Calculated properties

Within r²SCAN, Sr3Cu2Si3 (Cmcm) is found to have a ρ_calc of 4.13 g/cc, a formation energy with respect to competing phases of 59 meV atom⁻¹, a cohesive energy of 3.79 eV atom⁻¹ and a density of states at the Fermi level of 0.51 per eV per atom.
Within r²SCAN, BaLuCuFeO5 (P4mm) is found to have a ρ_calc of 7.49 g/cc, a formation energy with respect to competing phases of 10 meV atom⁻¹ and a cohesive energy of 5.65 eV atom⁻¹.
S (R-3) was studied in r²SCAN+rVV10, where its ρ_calc equals 2.31 g/cc, its formation energy with respect to competing phases equals 39 meV atom⁻¹ and its cohesive energy equals 3.01 eV atom⁻¹. Measurements on it find a density of 2.14 g/cm³ (epsilon rhombohedral (S6 rings)). Measurements on S (Fddd) find a cohesive energy of 66.1 kcal/mol, or 2.87 eV per atom (0 K).
Within r²SCAN, TiTa3B4 (Pmm2) is found to have a ρ_calc of 11.92 g/cc, a formation energy with respect to competing phases of -9 meV atom⁻¹, a cohesive energy of 7.57 eV atom⁻¹ and a density of states at the Fermi level of 0.22 per eV per atom.
orthorhombic perovskite SmScO3 was studied in HSE06, where its ρ_calc equals 6.39 g/cc and its formation energy with respect to competing phases equals -8 meV atom⁻¹.
Ca3CoIrO6 (R-3c) was studied in r²SCAN, where its ρ_calc equals 5.91 g/cc, its formation energy with respect to competing phases equals 64 meV atom⁻¹ and its cohesive energy equals 5.43 eV atom⁻¹.
Within r²SCAN, NbV2S (Cmcm) is found to have a ρ_calc of 6.89 g/cc, a formation energy with respect to competing phases of 50 meV atom⁻¹, a cohesive energy of 5.32 eV atom⁻¹ and a density of states at the Fermi level of 0.88 per eV per atom.
Within r²SCAN+rVV10, SnS2 (R-3m) is found to have a ρ_calc of 4.38 g/cc, a formation energy with respect to competing phases of -86 meV atom⁻¹ and a cohesive energy of 3.73 eV atom⁻¹. Experimentally, SnS2 (P-3m1) has a cohesive energy of 3.49 eV per atom (heats of formation). Experimentally, SnS2 (hexagonal, P-3m1) has a density of 4.5 g/cm³.
Within r²SCAN, MnCo3Ge2 (P-3m1) is found to have a ρ_calc of 8.90 g/cc, a formation energy with respect to competing phases of 52 meV atom⁻¹, a cohesive energy of 4.34 eV atom⁻¹ and a density of states at the Fermi level of 0.32 per eV per atom.
Zn5Te4Se (Imm2) was studied in r²SCAN+rVV10, where its ρ_calc equals 5.66 g/cc, its formation energy with respect to competing phases equals 11 meV atom⁻¹ and its cohesive energy equals 2.69 eV atom⁻¹.
Within r²SCAN, SrPd2Ga2 (P4/nmm) is found to have a ρ_calc of 7.33 g/cc, a formation energy with respect to competing phases of 19 meV atom⁻¹, a cohesive energy of 3.89 eV atom⁻¹ and a density of states at the Fermi level of 0.48 per eV per atom.
BaTa4O6 (P4/mmm) was studied in r²SCANh, where its ρ_calc equals 11.17 g/cc and its formation energy with respect to competing phases equals 15 meV atom⁻¹.
SrLaBi (I4/mmm) was studied in r²SCAN, where its ρ_calc equals 6.56 g/cc, its formation energy with respect to competing phases equals 9 meV atom⁻¹, its cohesive energy equals 3.61 eV atom⁻¹ and its density of states at the Fermi level equals 0.66 per eV per atom.
Within r²SCAN+rVV10, CuIn2PS2 (I-4m2) is found to have a ρ_calc of 4.79 g/cc, a formation energy with respect to competing phases of 16 meV atom⁻¹ and a cohesive energy of 3.71 eV atom⁻¹.
V2WMo (Fm-3m) was studied in r²SCAN, where its ρ_calc equals 11.04 g/cc, its formation energy with respect to competing phases equals 10 meV atom⁻¹, its cohesive energy equals 5.84 eV atom⁻¹ and its density of states at the Fermi level equals 0.72 per eV per atom.
Si2ON2 (Cmc21) was studied in r²SCAN, where its ρ_calc equals 2.80 g/cc, its formation energy with respect to competing phases equals -26 meV atom⁻¹ and its cohesive energy equals 6.18 eV atom⁻¹. In the lab, Si2ON2 (Cmc21) shows a density of 2.84 g/cm³ (sinoite, calculated density).
Th4Bi3 (I-43d) was studied in r²SCAN+rVV10, where its ρ_calc equals 11.35 g/cc, its formation energy with respect to competing phases equals 67 meV atom⁻¹, its cohesive energy equals 5.29 eV atom⁻¹ and its density of states at the Fermi level equals 0.89 per eV per atom.
Within r²SCAN+rVV10, ScIn3S6 (R3) is found to have a ρ_calc of 4.43 g/cc, a formation energy with respect to competing phases of 28 meV atom⁻¹ and a cohesive energy of 4.15 eV atom⁻¹.
Ti3Sn2O10 (Cmm2) was studied in r²SCAN, where its ρ_calc equals 5.40 g/cc, its formation energy with respect to competing phases equals 36 meV atom⁻¹ and its cohesive energy equals 5.95 eV atom⁻¹.
FeTiTe (F-43m) was studied in GGA-PBEsol, where its ρ_calc equals 7.85 g/cc and its formation energy with respect to competing phases equals -45 meV atom⁻¹.
Sc3GeTe2 (R-3m) was studied in r²SCAN, where its ρ_calc equals 5.30 g/cc, its formation energy with respect to competing phases equals -6 meV atom⁻¹, its cohesive energy equals 4.68 eV atom⁻¹ and its density of states at the Fermi level equals 0.52 per eV per atom.
chalcopyrite LiAlTe2 was studied in r²SCAN+rVV10, where its ρ_calc equals 4.03 g/cc, its formation energy with respect to competing phases equals -56 meV atom⁻¹ and its cohesive energy equals 3.41 eV atom⁻¹.
BaIn5 (P6/mmm) was studied in r²SCAN, where its ρ_calc equals 6.65 g/cc, its formation energy with respect to competing phases equals 79 meV atom⁻¹, its cohesive energy equals 2.69 eV atom⁻¹ and its density of states at the Fermi level equals 0.52 per eV per atom.
NbVInC (P-3m1) was studied in GGA-PBEsol, where its ρ_calc equals 7.86 g/cc, its formation energy with respect to competing phases equals 21 meV atom⁻¹ and its density of states at the Fermi level equals 0.70 per eV per atom.
Within r²SCAN, black phosphorus (P) (Cmce) is found to have a ρ_calc of 2.48 g/cc, a formation energy with respect to competing phases of 20 meV atom⁻¹ and a cohesive energy of 3.39 eV atom⁻¹. In experiments on it, the density is 2.69 g/cm³ (black, orthorhombic, 295 K) and the cohesive energy is 3.43 eV per atom (black phosphorus).
Within r²SCAN, Hf2ZrCo9 (R-3m) is found to have a ρ_calc of 10.28 g/cc, a formation energy with respect to competing phases of 43 meV atom⁻¹, a cohesive energy of 5.27 eV atom⁻¹ and a density of states at the Fermi level of 1.01 per eV per atom.
Within r²SCAN, double perovskite Ba2ScNbO6 is found to have a ρ_calc of 6.04 g/cc, a formation energy with respect to competing phases of -88 meV atom⁻¹ and a cohesive energy of 6.56 eV atom⁻¹.
Within r²SCAN, RuAs4 (C2/m) is found to have a ρ_calc of 6.81 g/cc, a formation energy with respect to competing phases of 25 meV atom⁻¹ and a cohesive energy of 3.80 eV atom⁻¹.
Within r²SCAN, Sr2MgReO6 (C2/m) is found to have a ρ_calc of 6.54 g/cc, a formation energy with respect to competing phases of -32 meV atom⁻¹, a cohesive energy of 5.68 eV atom⁻¹ and a density of states at the Fermi level of 0.33 per eV per atom.
Ca2HoTaO6 (P2_1/c) was studied in r²SCANh, where its ρ_calc equals 6.71 g/cc and its formation energy with respect to competing phases equals -2 meV atom⁻¹.
Within r²SCAN, Lu2WO6 (P2_12_12_1) is found to have a ρ_calc of 9.34 g/cc, a formation energy with respect to competing phases of 25 meV atom⁻¹ and a cohesive energy of 7.00 eV atom⁻¹.
orthorhombic LaGaO3 was studied in r²SCAN+rVV10, where its ρ_calc equals 7.25 g/cc and its cohesive energy equals 6.18 eV atom⁻¹. Experimentally, LaGaO3 (Pnma) has a density of 7.208 g/cm³ (perovskite, from unit-cell volume).